DFT results

We ran HSE on F on O's site next to N on O's site in rutile GeO2 in P42/mnm (charge +1, spin 1/2, about C2v symmetry, nucleus: Ge with 4 O at 1.81 to 1.89 Å, 1 N at 1.89 Å and 1 F at 2.07 Å, 1.89 Å from the atom with the most spin, mean of 2 alike) (remark: the isotropic part lacks core polarization) and found that its principal ⁷³Ge hyperfine value (smallest in size) is 22.2 MHz, its principal ⁷³Ge hyperfine value (middle in size) is 22.4 MHz and its principal ⁷³Ge hyperfine value (largest in size) is 23.7 MHz.
We ran HSE on Hg on Ge's site in diamond-cubic Ge in Fd-3m (at the measured lattice, charge 0, spin 1, about C3v symmetry, nucleus: Ge with 3 Ge at 2.42 to 2.44 Å and 1 Hg at 2.57 Å, 2.57 Å from the atom with the most spin, mean of 3 alike) (remark: the ground state is unsure; probably depends on the cell's size; sensitive to the k-mesh; the isotropic part lacks core polarization) and found that its principal ⁷³Ge hyperfine value (smallest in size) is -6.38 MHz, its principal ⁷³Ge hyperfine value (middle in size) is -6.87 MHz and its principal ⁷³Ge hyperfine value (largest in size) is -22.3 MHz.
We ran HSE on the (Ge_Al + V_Al) complex in alpha-Al2O3 in R-3c, No. 167 (charge -1, spin 1/2, about C1 symmetry, nucleus: Ge with 6 O at 1.84 to 1.95 Å, part of the defect, 7.94 Å from the atom with the most spin) (remark: the isotropic part lacks core polarization) and found that its principal ⁷³Ge hyperfine value (smallest in size) is 0.10 MHz, its principal ⁷³Ge hyperfine value (middle in size) is 0.15 MHz and its principal ⁷³Ge hyperfine value (largest in size) is 0.15 MHz.
When Ag_Si in zinc-blende Si0.5Ge0.5 in F-43m, No. 216 (an ordered alloy, charge +1, spin 1, about Cs symmetry, nucleus: Ge with 3 Si at 2.38 to 2.39 Å and 1 Ag at 2.52 Å, with the most spin) is calculated with HSE (remark: the isotropic part lacks core polarization), the principal ⁷³Ge hyperfine value (smallest in size) is -13.5 MHz, the principal ⁷³Ge hyperfine value (middle in size) is -14.0 MHz and the principal ⁷³Ge hyperfine value (largest in size) is -37.7 MHz.